| crystal | case | functional | remark | result |
|---|---|---|---|---|
| a-HfO2 with an OH site density of 6.7 sites/nm² | reaction C6H15Si* + H2O → C6H16OSi + H* at a full inhibitor layer of butyl(dimethylamino)dimethylsilane (bound by SiMe2(nBu)(NMe2) + H* → SiC6H15* + C2H7N; 2.5 per nm²), 1.19 nm² supercell | r2SCAN+rVV10 | one patch of a glass that a learned potential made; other bonds change too | length of the new H-O bond in the product 0.97 Å |
| TiN(111), with a full layer of O in the places of the next N, and H on one O in three, carrying the product of O-H* + CoCp2 → O-Co(C5H5)* + CpH | reaction Co(C5H5)* + H2 → CoH(C5H5)* + H* (with that H on an atom that held the fragment), 0.93 nm² supercell | r2SCAN+rVV10 | the precursor's own reaction is doubtful; the reference surface isn't in its lowest form | length of the new H-O bond in the product 0.99 Å; length of the new Co-H bond in the product 1.52 Å |
| amorphous SiO2 with 4.1 OH per nm² | reaction C2H6ClSi* + H2 → C2H7ClSi + H* at a full inhibitor layer of dichlorodimethylsilane (bound by SiMe2Cl2 + H* → SiC2H6Cl* + HCl; 2.8 per nm²), 1.45 nm² cell | r2SCAN+rVV10 | one patch of a glass that a learned potential made; the slab has a lower form | length of the new H-O bond in the product 0.97 Å |